Computed values

Bi2Mg2Ac in P-3m1, #164 by r2SCAN+rVV10, from the Fermi surface -> mean plasma frequency 3.62 eV